* Ca3Se2Te in P-3m1: DFT (r2SCAN) θ_D from the mean sound velocity 308.1 K
* NiLa2P2 in I4/mmm, +3% (100) biaxial strain: hybrid DFT (HSE06) (remark: without LO-TO splitting) highest Γ-point phonon frequency 358 cm-1
* ordered AlSb0.75As0.25 in R-3m: DFT (PBEsol) elastic constant C33 106.9 GPa, elastic constant C44 40.55 GPa, Poisson's ratio ν_H in the Hill approximation 0.332, polycrystalline longitudinal elastic wave velocity v_l 4.537 km s⁻¹, transverse wave speed c_T in a polycrystalline solid 2.276 km s⁻¹, θ_D from the mean sound velocity 272.3 K
* BTe in R3m: r2SCAN+rVV10 calculated density 5.497 g/cm³, ⟨d_NN⟩ 2.006 Å, a 3.549 Å, lattice constant c 23.00 Å, Te-site bond length averaged over the 3 nearest neighbours 2.303 Å
* ordered BaGe0.5Si0.5N2 in I-4: AK13 average electron effective mass 2.09 m₀
* InWHf2 in P4/mmm: HISS DOS within ~0.2 eV of E_F 0.349 states/eV per atom, mean magnitude of the group velocity on the Fermi surface 6.010 10⁵ m/s, G_Hill 69.06 GPa, E_Hill 178.8 GPa, elastic constant C11 241.7 GPa, elastic constant C12 111.1 GPa
* Nb2LuYO8 in I-4: TASK average electron effective mass 2.42 m₀
* AlLiRb2F6 in P-3m1: DFT (r2SCAN) volume 15 Å³/atom
* CuSr2LiO4 in P4/mmm: DFT (r2SCAN) calculated density 4.908 g/cm³, ⟨d_NN⟩ 2.069 Å, a 5.532 Å, lattice constant c 3.424 Å, Cu-site bond length averaged over the 4 nearest neighbours 1.859 Å
* AlAu2AsS4 in P1: DFT (PBEsol) average electron effective mass 1.50 m₀
* ordered Ba0.75Ca0.25PAs in Cm: DFT (PBEsol) mean interatomic distance between barium and its 12 nearest neighbouring atoms 3.411 Å, mean interatomic distance between calcium and its 12 nearest neighbouring atoms 3.341 Å
* AuGeAs2 in C2/m, +0.75% (010) biaxial strain: optB88-vdW volume 21 Å³/atom
* AlPd2Y in P6_3/mmc, +3.38% shear, axes [11-20] and [1-100]: DFT (r2SCAN) ⟨d_NN⟩ 2.663 Å, shortest Al–X distance (X in the first shell) 2.570 Å, maximum distance from Al to its first-shell neighbors 2.651 Å
* AlZnSbS in R3m: DFT (PBEsol) elastic constant C44 25.98 GPa, Poisson's ratio ν_H in the Hill approximation 0.290, polycrystalline longitudinal elastic wave velocity v_l 4.721 km s⁻¹, transverse wave speed c_T in a polycrystalline solid 2.569 km s⁻¹, θ_D from the mean sound velocity 294.3 K
* Y2La3Ag in P4/mmm: mBEEF volume 33 Å³/atom
* Ni5Si in Cmmm: DFT (PBEsol) DOS within ~0.4 eV of E_F 1.144 states/eV per atom, spin polarization near the Fermi level -14.56 %, maximum zone-centre vibrational frequency of the computational cell 341.6 cm-1, maximum local spin moment 0.170 μB
* ordered Cs1.5Rb0.5AuP in Pm: DFT (PBEsol) (remark: without LO-TO splitting) highest Γ-point phonon frequency 303 cm-1
* Al3NPAs in Imm2: PET-OMat-S (machine-learned potential) E_f -0.6 eV atom⁻¹
* HfMnO3 in R-3, in the MnPtO3 lattice: hybrid DFT (HSE06) theoretical lowest direct bandgap 4.769 eV, maximum local spin moment 4.341 μB
* InGaZnO4 in R3m, at 10 GPa: DFT (r2SCAN) volume 11 Å³/atom
* GaAlN2 in Pmmn, -3% biaxial strain in the (100) plane, other dimensions held: vdW-DF-C09 E(ε) − E(0) 33.78 meV per atom, average in-plane stress (tensile positive) -21.24 GPa
* A15 AlV3: DFT-LDA DOS within ~0.2 eV of E_F 1.824 states/eV per atom, spin polarization near the Fermi level 1.41 %, maximum local spin moment 0.233 μB
* ThSeF2 in Pmmn: vdW-DF-cx (remark: doubtful: it includes the strain energy of another functional's geometry) E_f -3.3 eV atom⁻¹
* Ca3Ru2Au in P4/mmm: DFT (PBEsol) E_f 0.2 eV atom⁻¹
* beta-InSe, uniaxial [11-20] strain of +1%: DFT-LDA E(ε) − E(0) 0.529 meV per atom, uniaxial stress (+ tensile, − compressive) 0.589 GPa
* AlGa4ScSb6 in P3m1: PET-OMAD-S (machine-learned potential) (remark: without LO-TO splitting) highest Γ-point phonon frequency 317 cm-1
* tetragonal SiS2, uniaxial [100] strain of +0.5%: DFT (r2SCAN) theoretical E_g 3.6 eV
* ordered Ba0.5Ca1.5Ag in P4mm: MS-B86bl DOS within ~0.4 eV of E_F 0.846 states/eV per atom
* In6Sc4MgCa in C2/m: hybrid DFT (HSE06) DOS within ~0.4 eV of E_F 0.519 states/eV per atom, maximum zone-centre vibrational frequency of the computational cell 246.8 cm-1, energy of mixing ΔE_mix (reference states: MgSc2In3 and CaSc2In3, both in space group Cmmm) 14.17 meV per atom
* Zn2AuMgSe4 in I-42m, +1.2% (001) biaxial strain: DFT (PBEsol) (remark: without LO-TO splitting) highest Γ-point phonon frequency 280 cm-1
* BiAuKRb in P2_1/m: hybrid DFT (HSE06) (remark: doubtful) direction-averaged hole mass m_h (harmonic mean) 1.390 m₀
* SnScTe in P4/nmm: SevenNet-0 (machine-learned potential) volume 25 Å³/atom